{"formula": "vacuum-separated HfO₂ (110) slab containing 5 cation planes and constructed from the cubic structure (space group Fm-3m)", "case": "adsorbate-free, no symmetry breaking allowed", "xc": "one-shot HSE06 on r²SCAN+rVV10 orbitals and geometries", "remark": "not checked against measurements; keeps its phase only while its symmetry is held; the k-mesh can miss a band edge", "average ionization potential of the two surfaces [eV]": 5.66, "electron affinity E_vac − EC (avg. of both sides) [eV]": 1.30, "calculated band gap (counting any surface states) [eV]": 4.36}
{"formula": "reaction of MoO₂(OH)–OMoO₂OH (model compound for MoO₃) with HF and the H₃O⁺ ion that cleaves the Mo–O linkage in water", "case": "microsolvated by 3 additional H2O, c(preassociated etchant) = 1 mol/L, entering ligand first adds to the metal center", "xc": "LC-ωPBE-D3(BJ)/SMD//B3LYP-D4", "remark": "this method missed its lab check; includes the metal's uptake of water; the metal may hold too few waters; forms with a further bridge, which can be much lower, were left out", "G_rel of the reactant complex (RC) at 25 °C, with the infinitely separated reactants set to zero [kJ mol⁻¹]": 36.1, "Gibbs free energy of the first intermediate (bond intact, new non-water ligand on the metal) relative to the separated reactants at 25 °C [kJ mol⁻¹]": 2.7, "G(TS2) − G(separated reactants) for H transfer at 25 °C [kJ mol⁻¹]": 8.4, "Gibbs free energy of the second intermediate (bond intact, new non-water ligand on the metal) relative to the separated reactants at 25 °C [kJ mol⁻¹]": 9.1, "Gibbs energy ΔG of the post-reactive complex relative to the reactants at infinite separation (25 °C) [kJ mol⁻¹]": 34.1}
{"formula": "w-AgI with a 180° domain wall on (213̄0)", "case": "IDB*, kink density 1 per 2.5 cells, wall displacement via kink migration, εxx = εyy = +3% with z along the polar axis", "xc": "r²SCAN+rVV10", "remark": "not checked against measurements", "domain-wall energy [mJ/m²]": 15.3, "domain-wall sideways-motion barrier per unit area (entire wall advancing one step) [mJ/m²]": 16.9, "depinning field for rigid motion of the whole domain wall at 0 K [MV/cm]": 12, "change in polarization across the domain wall [μC/cm²]": 37.3}
{"formula": "Al at the Σ5(001) twist GB in fcc Rh", "case": "substitutional (Rh replaced), solute loading 1.38 atoms per nm²", "xc": "r2SCAN", "nearest-neighbor Al-Rh distance (shortest) [angstrom]": 2.43, "Bader charge of the Al solute [e]": 2.08, "segregation-induced normal expansion of the grain boundary, relative to the undecorated boundary [angstrom]": -0.01}
{"formula": "vacancy on an O site in an Mo(110)/a-Al₂O₃/Mo(110) stack enriched by 6.2 O atoms per square nanometre", "case": "1.2 Å from the outermost electrode layer at interface 2, site with 1 Al + 3 Mo nearest neighbours, areal density 8.9×10¹³ cm⁻²", "xc": "HSE06", "remark": "one site in one model; unstable Bader basins", "defect-to-electrode electron transfer (Bader charge analysis)": 0.97}
{"formula": "c-Ge (Fd-3m) at a substitutional As doping level of 3.4×10²⁰ cm⁻³ (atomic fraction 0.781%)", "case": "neutral dopants arranged periodically, fixed undoped r2SCAN cell, without spin-orbit interaction, Ec evaluated at L", "xc": "TASK on r²SCAN geometries", "remark": "not checked against measurements", "EV(doped) − EV(undoped) with the host cores aligned [eV]": -0.032, "spectral weight retained by the valence band edge [%]": 99, "As contribution to the valence band maximum [%]": 0.6, "ΔE_CBM (doped minus undoped, host cores aligned) [eV]": -0.059, "CBM spectral weight [%]": 95, "As share of the CB edge [%]": 1.3}
{"formula": "zinc(II) oxide (ZnO)", "case": "N at the O position (N_O), charge 0, spin 1/2, about Cs symmetry, nucleus: O with 4 Zn at 1.98 to 1.99 Å, 3.14 Å from the atom with the most spin", "xc": "r²SCAN on HSE06 geometries", "remark": "its structure isn't quite that of the measured centre; in a test radical the isotropic part was over 25% off the all-electron value", "¹⁷O A_iso [MHz]": -12.3, "¹⁷O anisotropic hfi parameter (A∥ − a)/2 [MHz]": -8.97}
{"formula": "interstitial hydrogen at the commensurate interface between C54-phase TiSi₂(001) and titanium-terminated TiN(111)", "case": "a single solute atom per 1.38 nm², 7:19 in-plane cell ratio, misoriented by 4.2°, TiN strained -3.1%/-3.6%, shortest axis taken as a and longest as c", "xc": "r2SCAN", "remark": "not checked against measurements; an idealized interface, with no sites tried inside the TiN; may not be fully relaxed; the host has moments that may be an artifact; the interface was relaxed in a higher electronic state; the conductor would break within itself first", "surface segregation energy of an interstitial solute from bulk TiSi₂ onto the TiSi₂ fracture surface (< 0 when bound) [eV]": -0.78}
{"formula": "Co native oxide surface model: wurtzite CoO(0001), 5.7 OH/nm², all bridging", "case": "reaction MoCl5 → MoCl4* + Cl* at a full inhibitor layer of acetylacetone (enol) (bound by Hacac + OH* → C5H7O2* + H2O; 2.8 per nm²), lateral cell area 1.40 nm², under 10 Pa of gas", "xc": "transition-state theory on HSE06-D3(BJ)//r²SCAN+rVV10", "remark": "not checked against measurements; a higher saddle may lie on the way; from a constrained structure, not a true saddle; its electronic state is in doubt; with estimated vibrations", "Arrhenius activation energy Ea with the adsorbed state as initial state, T = 400 °C [eV]": 1.50, "log10 of the forward rate constant from the adsorbed state (s⁻¹) at 400 °C": 2.0, "log10 of forward reaction events per site per second at 400 °C, disregarding the reverse reaction": 2.0}
{"formula": "t-Hf₀.₅Zr₀.₅O₂ (112) slab in vacuum (P42/nmc, 8 cation layers)", "case": "hkl for a 3.6 × 3.6 × 5.2 Å cell, Hf/Zr planes alternating, 3 × (O → NH) per face per 37 Å²", "xc": "r²SCAN+rVV10", "remark": "not checked against measurements", "cation layer 1 effective coordination number (layers numbered from the surface, mean of top and bottom)": 5.4, "cation layer 2 effective coordination number (layers numbered from the surface, mean of top and bottom)": 6.3, "cation layer 3 effective coordination number (layers numbered from the surface, mean of top and bottom)": 6.8, "cation layer 4 effective coordination number (layers numbered from the surface, mean of top and bottom)": 6.6}
{"formula": "CO on bare θ-TaN(0001) with an Ta outermost layer", "case": "non-dissociative adsorption, θ = 1.12 nm⁻²", "xc": "rev-vdW-DF2", "remark": "the same calculation in r2SCAN+rVV10 missed its lab check; the surface is metastable, as it has a lower form", "adsorption energy, negative when adsorption is favourable [eV]": -2.78}
{"formula": "O₃/TiN(100), clean surface", "case": "non-dissociative adsorption, θ = 0.86 nm⁻²", "xc": "rev-vdW-DF2", "remark": "the same calculation in r2SCAN+rVV10 missed its lab check; at best metastable, as a reacted form is lower in r2SCAN+rVV10", "adsorption energy, negative when adsorption is favourable [eV]": -4.36}
{"formula": "an O vacancy holding one H in amorphous In-Ga-Zn oxide (In:Ga:Zn = 2:1:1)", "case": "mean over 3 sites with 3 In + 1 Zn around the site", "xc": "HSE06", "remark": "a learned potential made the glass; not checked against measurements", "easiest single-hop barrier for hydrogen migration among the metal cations, charge state +1 [eV]": 1.39}
{"formula": "OH-terminated amorphous SiO₂ (4.1 OH nm⁻²)", "case": "reaction [CHO2]* + MoO2Cl2 → Cl* + [CHO2]MoO2Cl at a full inhibitor layer of HCOOH (bound by HCOOH + OH* → CHO2* + H2O; 4.1 per nm²), less one molecule per cell,, lateral cell area 1.45 nm², under 10 Pa of gas", "xc": "transition-state theory on ωB97M-V//r²SCAN+rVV10", "remark": "not checked against measurements; one patch of a glass that a learned potential made; the slab has a lower form; with estimated vibrations", "log10 of the net rate per site in s⁻¹ at 250 °C, ignoring competing reactions": -6.9, "log10 of the net rate per site in s⁻¹ at 400 °C, ignoring competing reactions": -5.5, "log10 of the net rate per site in s⁻¹ at 550 °C, ignoring competing reactions": -4.7}
{"formula": "a-In-Ga-Zn-O (In:Ga:Zn = 2:1:2) containing an O_i defect", "case": "at a site where it rests at charge 0 as a peroxide ion, with O bonded to Zn at 2.10 Å, In at 2.20 Å, In at 2.21 Å, and O bonded to In at 2.28 Å, In at 2.41 Å, In at 2.51 Å", "xc": "r2SCAN", "remark": "a learned potential made the glass; not checked against measurements, and a related check on crystals missed; a single hole may be bound too weakly; one site in one model", "effective correlation energy U_eff [eV]": -0.22}
{"formula": "the reaction CH3C(CH)CHC(CH2)CH2* → CH3C(C)CHC(CH2)CH2* + H* on Ru(10-15)", "xc": "rev-vdW-DF2", "C-H bond length in the transition state (breaking bond) [angstrom]": 1.48, "transition-state imaginary-mode wavenumber with immobile slab atoms, sign dropped [cm-1]": 712, "total net Bader charge of the adsorbed species in the TS geometry [e]": -1.07, "ZPE difference between transition state and initial state [eV]": -0.26}
{"formula": "amorphous In-Ga-Zn-O (In:Ga:Zn = 1:2:1)", "case": "Zn atom (bonded to 3 O; to 5 O without the defect; 2.46 Å from the defect) at an O vacancy (charge 0; the missing O was bonded to 1 In, 2 Ga and 1 Zn; nearest metals In at 1.4 Å, Ga at 1.8 Å, Zn at 2.5 Å, Ga at 2.5 Å and Ga at 3.5 Å)", "xc": "r2SCAN", "remark": "not checked against measurements; a learned potential made the glass; with the core hole its sign may differ", "initial-state ΔBE(Zn 1s) vs. the Zn mean in the defect-free film [eV]": 0.73, "initial-state zinc 1s core-electron binding energy minus that of the same atom without the defect [eV]": 0.85}
{"formula": "a-InGaZnO₄ (cooling rate 3 K/ps)", "case": "O atom (neighbours Zn at 1.92 Å (which has 4 O), In at 2.06 Å (6 O), In at 2.16 Å (6 O); 2.36 Å from the defect) at interstitial H (charge 0; as H on metal; nearest metals Zn at 1.7 Å, Ga at 2.1 Å, Ga at 2.6 Å, In at 2.9 Å and In at 3.3 Å)", "xc": "HSE06 on r²SCAN geometries", "remark": "a learned potential made the glass; the structure isn't a minimum in HSE06; this form is never the stable one in HSE06", "contact hyperfine parameter for O-17 [MHz]": -43.0, "¹⁷O HFC tensor principal value of least magnitude [MHz]": -17.0, "intermediate-magnitude ¹⁷O A-tensor principal component [MHz]": -18.0, "oxygen-17 principal hyperfine parameter A of largest magnitude [MHz]": -93.0}
{"formula": "reaction of an adsorbed bromine atom with Si₃H₈* to produce surface-bound SiH₃SiH₂SiH₂ and HBr species on the Si-terminated C49-TiSi₂(021) facet (unit cell with a < c < b)", "xc": "r²SCAN+rVV10//rev-vdW-DF2", "remark": "the same calculation in rev-vdW-DF2 missed its lab check; an adsorbate has partly split", "transition-state energy relative to the separately adsorbed reactants [eV]": 1.48}
{"formula": "gaseous Ru(EtCp)2", "case": "name: bis(ethylcyclopentadienyl)ruthenium", "xc": "ωB97M-V//ωB97X-D3(BJ)", "IE_v [eV]": 7.05}
{"formula": "amorphous In-Zn-O with In:Zn = 1:3", "case": "O atom (bonded to 2 In and 2 Zn; 3.28 Å from the defect) at an O vacancy (charge +2; the missing O was bonded to 3 In and 1 Zn; nearest metals Zn at 1.7 Å, In at 2.6 Å, In at 2.7 Å, In at 2.8 Å and Zn at 3.2 Å)", "xc": "r2SCAN", "remark": "not checked against measurements; a learned potential made the glass; includes a lasting rearrangement of the glass; without the cell's charged background, about 0.2 eV higher per unit of positive charge; with the core hole its sign may differ", "initial-state ΔBE(O 1s) vs. the O mean in the defect-free film [eV]": -0.02, "initial-state oxygen 1s core-electron binding energy minus that of the same atom without the defect [eV]": 0.03}
{"formula": "PdSbTe", "sg": "P213", "case": "r2SCAN structure", "xc": "PBEsol", "average Fermi velocity [×10⁵ m/s]": 5.64}
{"formula": "gaseous CH3CH2CC", "xc": "ωB97M-V//ωB97X-D3(BJ)", "remark": "not checked against measurements", "AEA [eV]": 2.95}
{"formula": "Al_Ga with an additional H near the a-SiO₂/a-InGaZnO₄ interface, model 2", "case": "6.4 Å from interface 1 on the amorphous InGaZnO₄ side", "xc": "r2SCAN", "remark": "one site in one model; not checked against measurements", "DFT reaction energy of passivation against H₂ molecules, EF at mid-gap in amorphous InGaZnO₄ (negative values exothermic) [eV]": -1.87}
{"formula": "vapor-phase elimination of atomic O from IrOBr₂ to give IrBr₂", "xc": "B2GP-PLYP-D3(BJ)//ωB97X-D3(BJ)", "remark": "not checked against measurements", "bond dissociation energy at 0 K [eV]": 4.68}
{"formula": "model native oxide of W: a-WO₃, 4.1 OH nm⁻²", "case": "reaction HfCp(OMe)3 → Hf(C5H5)(OMe)2* + OMe* (HfCp(OMe)3 = (cyclopentadienyl)trimethoxohafnium), lateral cell area 1.46 nm², under 10 Pa of gas", "xc": "transition-state theory on r²SCAN+rVV10", "remark": "this method missed its lab check on sticking probabilities; a lower path may exist; a structure isn't fully relaxed; one patch of a glass that a learned potential made; other bonds change too; the adsorbed molecule has a nearly broken bond; the product can fall back, so it assumes a further step that takes 1 s; with estimated vibrations", "log10 of the net rate per site in s⁻¹ at 150 °C, ignoring competing reactions": -3.3, "log10 of the net rate per site in s⁻¹ at 250 °C, ignoring competing reactions": -3.3, "log10 of the net rate per site in s⁻¹ at 350 °C, ignoring competing reactions": -5.7, "log10 of the net rate per site in s⁻¹ at 450 °C, ignoring competing reactions": -7.5}
{"formula": "gaseous MoOCl(OH)", "case": "name: chloro(hydroxo)oxomolybdenum", "xc": "B2GP-PLYP-D3(BJ)//ωB97X-D3(BJ)", "remark": "the singlet is spin-contaminated, so the true gap may differ much", "E(singlet) − E(triplet) [eV]": 0.23}
{"formula": "loss of one I atom from adsorbed SiCl₃I to the surface, forming SiCl₃* and I*, on Si-terminated MoSi₂(112) in the tetragonal phase", "xc": "optB88-vdW//rev-vdW-DF2", "remark": "the same calculation in rev-vdW-DF2 missed its lab check", "forward barrier Ea,fwd, referenced to the adsorbed reactant [eV]": 0.38, "apparent activation energy relative to the gas-phase reactant [eV]": -0.25}
{"formula": "nickel monoaluminide (NiAl)", "sg": "Pm3̄m", "case": "(123)[111̄] shear loading, all other σij = 0", "xc": "r2SCAN", "deformation energy (1.4% strain in shear) [meV atom⁻¹]": 0.4, "deformation energy (3.5% strain in shear) [meV atom⁻¹]": 2.6, "deformation energy (7% strain in shear) [meV atom⁻¹]": 10.8, "deformation energy (10.5% strain in shear) [meV atom⁻¹]": 24.6, "deformation energy (14% strain in shear) [meV atom⁻¹]": 43.5, "deformation energy (17.5% strain in shear) [meV atom⁻¹]": 65.9}
{"formula": "pre-reactive complex in the gas-phase reaction of MoO₂Br₂ with SiH₃OH to give MoO₂(OSiH₃)Br and HBr", "case": "singlet; second reactant: a molecular model of a lone silanol, in its smallest model; surface modeled: silica", "xc": "PBE0-D3(BJ)//ωB97X-D3(BJ)", "remark": "not checked against measurements", "enthalpy at 298 K with respect to the infinitely separated reactants [kJ mol⁻¹]": -28.8}
{"formula": "SiH₃I adsorbed on the Cu (111) facet", "xc": "rev-vdW-DF2", "remark": "this method missed its lab check on binding energies", "adsorption free energy in the harmonic approximation at 200 °C and 10 Pa [eV]": 0.53, "adsorption free energy in the harmonic approximation at 300 °C and 10 Pa [eV]": 0.79, "adsorption free energy in the harmonic approximation at 400 °C and 10 Pa [eV]": 1.03}
{"formula": "OH-terminated amorphous Al₂O₃ (7.2 OH nm⁻²)", "case": "reaction PH3 → PH2* + H* (with the H going to the surface's O), lateral cell area 1.11 nm², under 10 Pa of gas", "xc": "transition-state theory on optB88-vdW//r²SCAN+rVV10", "remark": "r2SCAN+rVV10 missed its lab check on sticking probabilities; includes a surface proton's move; one patch of a glass that a learned potential made; other bonds change too; the slab has a lower form", "Arrhenius activation energy Ea with the adsorbed state as initial state, T = 250 °C [eV]": 1.33, "log10 of the forward rate constant from the adsorbed state (s⁻¹) at 250 °C": -0.5, "log10 of forward reaction events per site per second at 250 °C, disregarding the reverse reaction": -7.0}